crystal & symmetry & system & method & remark & result \\
\hline
S & Pm-3m & - & DFT-PBE & - & density of electronic states g(E) within roughly 0.2 eV on either side of the Fermi level 0.443 states/eV per atom; average electron speed at the Fermi level 15.02 10⁵ m/s \\
FeSe (iron selenide) & - & isolated sheet, +1.6% biaxial strain in its plane & WC & doubtful & density of electronic states g(E) within roughly 0.2 eV on either side of the Fermi level 0.641 states/eV per atom \\
Ag$_2$NiSn & Pm, #6 & - & DFT (LDA) & - & density of electronic states g(E) within roughly 0.2 eV on either side of the Fermi level 0.437 states/eV per atom \\
NbCrN$_2$ & P3m1, #156 & - & DFT-PBE & - & density of electronic states g(E) within roughly 0.2 eV on either side of the Fermi level 0.527 states/eV per atom; average electron speed at the Fermi level 3.372 10⁵ m/s; spin polarization around the Fermi energy -4.57 %; unscreened plasma energy averaged over polarisation directions 4.019 eV; free-carrier plasma energy in the ab plane 3.809 eV; Drude plasma frequency for light polarized along c 4.409 eV \\
2H-tantalum disulfide & - & - & DFT (LDA) & - & density of electronic states g(E) within roughly 0.2 eV on either side of the Fermi level 0.753 states/eV per atom \\
ThCr2Si2-type YIr$_2$Si$_2$ & - & at 3 GPa & WC & - & density of electronic states g(E) within roughly 0.2 eV on either side of the Fermi level 0.336 states/eV per atom \\
MnFeNi$_6$ & P4/mmm, #123 & +1.6% biaxial strain in the (001) plane & WC & - & density of electronic states g(E) within roughly 0.2 eV on either side of the Fermi level 0.735 states/eV per atom; spin polarization around the Fermi energy -40.65 %; largest atomic spin magnetic moment 3.297 Bohr magnetons \\
Ba$_2$TiRuO$_6$ & P4/mmm, #123 & - & DFT-PBE & - & density of electronic states g(E) within roughly 0.2 eV on either side of the Fermi level 0.377 states/eV per atom; spin polarization around the Fermi energy 17.85 %; largest atomic spin magnetic moment 0.456 Bohr magnetons \\